First-principles data

Crystal  Space group  System  Functional  Remark  Result
ζ′-Au5Sn  -  substitutional calcium on the gold site (next to 10 Au and 2 Sn), 1 in 20  r2SCAN  -  density of electronic states g(E) within roughly 0.4 eV on either side of the Fermi level 0.281 states/eV per atom
Ir3Ni  P-6m2  neutral Ni-on-Ir antisite (next to 9 Ir and 3 Ni), 36-atom cell  HSE06  -  density of electronic states g(E) within roughly 0.4 eV on either side of the Fermi level 0.906 states/eV per atom
Ru4Ge3Si3  C2  neutral vacant silicon site (8-fold site), 40-atom cell  DD-r²SCANH  doubtful: the k-points may have missed a band edge, or a crossing of bands  calculated E_LUMO − E_HOMO 0.222 eV
InGaS2  C2/m  -  r2SCAN  doubtful: it includes the strain energy of another functional's geometry  formation energy per atom -0.7 eV atom⁻¹
Ba3ScAlBi4  Cm  -  SevenNet-l3i5 (machine-learned potential)  -  atomic volume 38 Å3/atom
BaCu3O4  Cmmm  substitutional lithium on the copper site (site 1 of 2), 8.33% Li  HSEsol  doubtful  calculated maximum gap around the Fermi energy 1.769 eV; calculated E_LUMO − E_HOMO 0.000 eV; total spin magnetic moment of the cell 4 μ_B; maximum local spin moment 0.625 μ_B
CoTi2S4 (010) surface  C2/m  8.3 Å film  PBEsol  doubtful  workfunction 4.9 eV
W2Rh9Ga  P4/mmm  -  r²SCAN+D3(BJ)-ATM  -  density of electronic states g(E) within roughly 0.4 eV on either side of the Fermi level 0.633 states/eV per atom
C3NH5Br  P-1  free-standing 2D crystal, 1 layer  HLE17  doubtful  conduction-band effective mass 3.53 m₀
BaMgAsF  -  slab cut parallel to the (100) plane, about 11 Å thick (on the ordered crystal's own axes), with Sb for the outermost As  HSE06  -  ionization energy 3.8 eV
Mg3Ga  Pmmn  substitutional tin on the gallium site, 1 in 8  r²SCAN+D3(BJ)-ATM  -  energy of substitution 0.1 eV
YHSe2  P2_1/m  free-standing 2D crystal, 2 layers  HSE06+D3  -  separation of the outermost nuclei along the surface normal 15.22 Å; mean interlayer spacing ⟨d⟩ 8.563 Å